HSE06 gives a 2D form of Cl<sub>4</sub>OOsTl a density of states within about 0.4 eV of the Fermi level of 0.352 states/eV per atom. HSE06 gives a neutral Si antisite on the Ge site in orthorhombic ordered Sn<sub>0.5</sub>Ge<sub>0.25</sub>Si<sub>0.25</sub> [Ama2] (32 atoms per supercell) a density of states within about 0.4 eV of the Fermi level of 0.059 states/eV per atom. r²SCAN predicts that Ni replacing Co in tetragonal AgCoRu<sub>6</sub> [P4/mmm] (1 out of 4) has a density of states within about 0.4 eV of the Fermi level of 1.292 states/eV per atom. r²SCAN predicts that Ta replacing Nb in trigonal CrMo<sub>2</sub>N<sub>4</sub>Nb [P3m1] (1 out of 4) has a density of states within about 0.4 eV of the Fermi level of 0.500 states/eV per atom. PBEsol gives Cd replacing Hg in monoclinic CuF<sub>5</sub>Hg [C2/m] (1 out of 4) a density of states within about 0.4 eV of the Fermi level of 0.208 states/eV per atom, a net spin moment of the cell of 0.007 μB and a largest spin moment on one atom of 0.868 μB. HSE06 gives a neutral Si vacancy defect in orthorhombic RuSiTa [Pnma] (24 atoms per supercell) a density of states within about 0.4 eV of the Fermi level of 0.441 states/eV per atom. PBEsol gives rhombohedral ordered In<sub>0.75</sub>Ga<sub>0.25</sub>P<sub>0.5</sub>Sb<sub>0.5</sub> [R3m] a density of states within about 0.4 eV of the Fermi level of 0.051 states/eV per atom. r2SCAN+SOC gives a neutral La vacancy defect (16-fold site) in monoclinic La<sub>4</sub>N<sub>2</sub>Sb [P2<sub>1</sub>/m] (28 atoms per supercell) a density of states within about 0.4 eV of the Fermi level of 0.558 states/eV per atom. HSEsol gives a neutral Sc vacancy defect (next to 1 As, 2 Se and 3 Te) in monoclinic ordered Sc<sub>3</sub>AsTe<sub>1.5</sub>Se<sub>0.5</sub> [C2/m] (36 atoms per supercell) a density of states within about 0.4 eV of the Fermi level of 0.367 states/eV per atom. r2SCAN+D3(BJ) gives P replacing Se (site 1 of 7) in trigonal ordered PtS<sub>0.25</sub>Se<sub>1.75</sub> [P3m1] (1 out of 21) a density of states within about 0.4 eV of the Fermi level of 0.173 states/eV per atom. HISS gives Ge replacing Al in tetragonal Al<sub>4</sub>Pt<sub>4</sub>Sr<sub>3</sub> [I-42m] (1 out of 12) a density of states within about 0.4 eV of the Fermi level of 0.319 states/eV per atom. HSE06+D3(BJ) predicts that a neutral Te vacancy defect (site 2 of 5) in triclinic Hf<sub>2</sub>Pt<sub>3</sub>Se<sub>5</sub>Te<sub>5</sub> [P1] (30 atoms per supercell) has a density of states within about 0.4 eV of the Fermi level of 0.072 states/eV per atom. r2SCAN+D3(BJ)+SOC predicts that Y substituting for La (site 1 of 2) in Ca3La3Sn4 [Amm2] (1 in 9) has a density of states within about 0.4 eV of the Fermi level of 0.552 states/eV per atom. BEEF-vdW gives trigonal Ag<sub>2</sub>Al<sub>2</sub>Ga<sub>4</sub>Mg<sub>3</sub> [P-3m1] a density of states within about 0.4 eV of the Fermi level of 0.295 states/eV per atom. rSCAN predicts that tetragonal Hg<sub>2</sub>PdZr [P4/mmm] has a density of states within about 0.4 eV of the Fermi level of 0.839 states/eV per atom. optB88-vdW predicts that rhombohedral AgPt<sub>2</sub>Sc<sub>4</sub>Zn [R-3m] has a density of states within about 0.4 eV of the Fermi level of 0.706 states/eV per atom. PBEsol predicts that orthorhombic MnNi<sub>6</sub>Pd<sub>5</sub> [Pmm2] (remark: doubtful) has a density of states within about 0.4 eV of the Fermi level of 1.504 states/eV per atom and a spin polarisation near the Fermi level of -39.41 %. mBEEF gives Nb replacing Mo (site 3 of 3) in monoclinic ordered W<sub>0.25</sub>Mo<sub>0.75</sub>S<sub>0.5</sub>Te<sub>1.5</sub> [Pm] (1 out of 6) a density of states within about 0.4 eV of the Fermi level of 0.287 states/eV per atom. r²SCAN gives a neutral Cu antisite on the Pd site in tetragonal CuPdV<sub>3</sub> [I4mm] (25 atoms per supercell) a density of states within about 0.4 eV of the Fermi level of 0.852 states/eV per atom. r2SCAN+rVV10 gives orthorhombic CuMo<sub>2</sub>Ni<sub>2</sub>Pt<sub>6</sub>W [Cmmm] a density of states within about 0.4 eV of the Fermi level of 0.938 states/eV per atom and an energy of mixing from Mo2WPt6Cu3 and Mo2WPt6Ni3 in the Cmmm structure of 6.806 meV/atom. r2SCAN+SOC predicts that F replacing N in hexagonal CN<sub>2</sub>Nb<sub>2</sub>W [P-6m2] (1 out of 8) has a density of states within about 0.4 eV of the Fermi level of 0.302 states/eV per atom. PBEsol predicts that I replacing Te in NaCl-type neptunium monotelluride (1 out of 16) has a density of states within about 0.4 eV of the Fermi level of 3.416 states/eV per atom, a spin polarisation near the Fermi level of 86.38 %, a net spin moment of the cell of 71.37 μB and a largest spin moment on one atom of 3.899 μB. WC gives a neutral Sc vacancy defect in trigonal CaCu<sub>2</sub>Ge<sub>2</sub>Sc [P-3m1] (24 atoms per supercell) a density of states within about 0.4 eV of the Fermi level of 0.368 states/eV per atom. HSE06 gives Hg replacing Al in rhombohedral AlMo<sub>3</sub>Nb<sub>3</sub>Pt [R3] (1 out of 4) a density of states within about 0.4 eV of the Fermi level of 0.757 states/eV per atom. r²SCAN gives W substituting for Zr in Hf2ZrC3 [P-1] (1 in 4) a density of states within about 0.4 eV of the Fermi level of 0.174 states/eV per atom. WC gives Cd replacing Ca in trigonal ordered Sr<sub>0.5</sub>Ca<sub>0.5</sub>Si<sub>2</sub> [P-3m1] (1 out of 4) a density of states within about 0.4 eV of the Fermi level of 0.239 states/eV per atom. r²SCAN predicts that Hf11WO3 [P1] (close pair) (remark: doubtful: the cells may differ in a second way, such as a distortion that only some of them made, so their differences needn't come from the stated change) has a density of states within about 0.4 eV of the Fermi level of 0.593 states/eV per atom. HSE06 gives Ge5Si2C [Cmm2] (remark: doubtful) a density of states within about 0.4 eV of the Fermi level of 0.034 states/eV per atom. HSE06 predicts that Bi replacing Sn (site 1 of 2) in tetragonal CaRu<sub>4</sub>Sn<sub>6</sub> [I-42m] (1 out of 18) has a density of states within about 0.4 eV of the Fermi level of 0.387 states/eV per atom. r²SCAN predicts that Zn replacing Cu in tetragonal AuCa<sub>2</sub>Cu [P4/mmm] (1 out of 8) has a density of states within about 0.4 eV of the Fermi level of 0.624 states/eV per atom. HSE06 predicts that a neutral Si antisite on the Ge site (site 5 of 7) in trigonal ordered Ge<sub>1.75</sub>Si<sub>0.25</sub>C [P3m1] (36 atoms per supercell) has a density of states within about 0.4 eV of the Fermi level of 0.141 states/eV per atom. AM05 predicts that monoclinic AgAuCuI<sub>4</sub> [C2] has a density of states within about 0.4 eV of the Fermi level of 0.728 states/eV per atom.